With HSE06 ΔSCF on r²SCAN geometries, we obtain for Be on Al's site next to C on N's site in wurtzite AlN (space group P63mc) (charge 0, atom: Al with 3 N at 1.87 to 1.92 Å and 1 C at 1.93 Å, 1.9 Å from the defect) (remark: such values missed their lab check, which had only other elements) an Al 2p core-level shift relative to the perfect crystal of -0.38 eV.